Simulation summary

With DFT-r2SCAN, we obtain for Mg on Ga's site next to a vacancy of Ga in wurtzite GaN [P63mc] (net spin 2 μB at charge 0 and 3 μB at charge -1, in a metastable form at charge 0) (remark: may be a broken-symmetry spin state; the spin is unsure; from an extrapolated curve; such barriers missed their lab check, and real ones can be far lower) a classical capture barrier from the configuration-coordinate curves (hole capture at charge -1) of 0.01 eV. Calculations on the formation of Ru(OH)F4I from RuOF4 and HI via gas-phase addition with PBE0-D3(BJ)//ωB97X-D3(BJ) (remark: not checked against measurements; spin-contaminated) yield an activation enthalpy at 298 K (from separated reactants, singlet path) of 104.2 kJ/mol. With r2SCAN+rVV10, we obtain for a free-standing (001) film of 6 cation layers cut from monoclinic (P21/c) ZrO2 (2×1 cell, bare, doped with 2 In for Zr and 1 O vacancy per 54 Å² cell, dopants in the second cation layer) (remark: not checked against measurements) a solution energy (taking up bixbyite In2O3 and giving off monoclinic ZrO2) of 0.630 eV per In and a change on doping in the vacuum-level step (face near the dopants minus far face) of -1.12 eV. Calculations on Si3H8* on Ni/Si-terminated NiSi(111) precovered with 6.9 Cl*/nm² (surface cell area 1.16 nm²) with optB88-vdW//rev-vdW-DF2 (remark: the same calculation in rev-vdW-DF2 missed its lab check on clean surfaces; an adsorbed state may be short-lived) yield an adsorption energy (negative if bound) of -0.61 eV. Calculations on MoO2Cl2* → MoO2Cl* + Cl* on Mo(321) precovered with 7.2 CO/nm² (surface cell area 1.11 nm²) with harmonic transition-state theory on optB88-vdW//rev-vdW-DF2 (remark: the same calculation in rev-vdW-DF2 missed its lab check on clean surfaces' barriers; the layer rearranges into a higher form than its reference, and a lower one may exist; it may split as it lands; the barrier may be too high, as the path starts above the reactants' lowest state; the surface itself rearranges; may be too fast, as any rise to the separated fragments isn't counted) yield a log10 of the forward rate constant in s⁻¹ (200 °C) of 5.3, a log10 of the forward rate constant in s⁻¹ (300 °C) of 6.6 and a log10 of the forward rate constant in s⁻¹ (400 °C) of 7.6. With HSE06 ΔSCF, we obtain for a Hf atom (bonded to 6 O at 2.04 to 2.20 Å; 2.4 Å from the defect's centre; 1.3 Å into the amorphous HfO2 from the interface) at an O vacancy (charge 0; 0.7 Å into the amorphous In3GaZn2O8 from the interface) in a stack of amorphous HfO2 film on amorphous In3GaZn2O8 (remark: atoms' shifts narrowly missed their lab check; one small model of the interface; the frozen core made Hf's shifts 21% too large in test molecules) a core-level Hf 4f binding-energy shift (relative to the mean line inside the amorphous HfO2 without the defect) of -0.16 eV. Calculations on a Mo atom (in MoO2; bonded to 2 O, and to 3 O of the surface) of the adsorbed product of the step O-H* + O-MoO2Cl* → (O)2MoO2* + HCl (earlier: MoO2Cl2 binds at O-H and loses Cl as HCl) on hydroxylated m-HfO2(001) at a bridging OH coverage of 7.6 nm⁻² (coverage 0.95 × 10¹⁴ cm⁻²) with r2SCAN ΔSCF on r2SCAN+rVV10 geometries (remark: not checked against measurements; the product may have lower forms; less sure, as electrons probably drifted into a level that the hole pulls down; less sure for a transition metal in a compound) yield a core-level Mo 3d5/2 binding-energy shift (relative to Mo bonded to 2 O and 2 Cl in gaseous MoO2Cl2) of -2.16 eV and a final-state (screening) part of the Mo 3d5/2 shift (relative to Mo bonded to 2 O and 2 Cl in gaseous MoO2Cl2) of -1.64 eV. Calculations on interstitial O in amorphous In-Ga-Zn oxide (In:Ga:Zn = 2:1:3) (at a site where it rests at charge 0 as a peroxide ion, with O bonded to Ga at 1.91 Å, In at 2.38 Å, and O bonded to Zn at 2.01 Å, Zn at 2.02 Å, Zn at 2.15 Å) with HISS (remark: a learned potential made the glass; not checked against measurements, and a related check on crystals missed; a single hole may be bound too weakly; one site in one model; includes a lasting rearrangement of the glass) yield a transition level above valence band (-1/-2) of 0.83 eV. With B2GP-PLYP-D3(BJ)//ωB97X-D3(BJ), we obtain for the gas-phase ion-pair formation e⁻ + Ni(allyl)(hfac) → Ni(hfac)⁻ + allyl⁺ + e⁻ (hfac: hexafluoroacetylacetonato) (remark: not checked against measurements; a ground state's spin is unsure; spin-contaminated; an electronic state is unsure) a thermochemical threshold energy at 0 K of 10.08 eV. Calculations on the B_i defect in CoSi (cobalt monosilicide) [#198] (in equilibrium with B2H6 and H2 at 1 bar each, compound phases excluded) with r2SCAN+rVV10 on rescaled r2SCAN geometries (remark: not checked against measurements) yield a log10 of the solubility in B atoms per host atom (100 °C) of -33.4, a log10 of the solubility in B atoms per host atom (400 °C) of -16.5 and a log10 of the solubility in B atoms per host atom (800 °C) of -8.5. With DFT-HSE06, we obtain for V_N near the Si3N4/GaN(1-100) interface (4.1 Å from interface 2 in a-Si3N4, coordinated by 3 Si) (remark: one site in one model; one charge is only metastable; this method missed its lab check) a transition level above valence band of amorphous Si3N4 (+1/-1) of 2.87 eV, a transition level below conduction band of amorphous Si3N4 (+1/-1) of 1.57 eV, a transition level above valence band of GaN (0/-1) of 3.75 eV, a transition level below conduction band of GaN (0/-1) of -0.54 eV, a transition level above valence band of amorphous Si3N4 (0/-1) of 2.81 eV and a transition level below conduction band of amorphous Si3N4 (0/-1) of 1.64 eV. Calculations on V_O + Cl near the HfO2/Si(001) interface (a-HfO2, 0.3 Å from interface 1 = upper Si(001) surface in contact with HfO2) with DFT-r2SCAN (remark: one site in one model; the defect moves or rebonds away from this site; a nearby site is lower; includes a wider rearrangement of the stack; not checked against measurements) yield a binding energy (positive if bound) relative to a free Cl atom (Fermi level at the VBM of Si) of 4.68 eV, a binding energy (positive if bound) relative to a free Cl atom (Fermi level at mid-gap of Si) of 4.30 eV and a binding energy (positive if bound) relative to a free Cl atom (Fermi level at the CBM of Si) of 3.92 eV.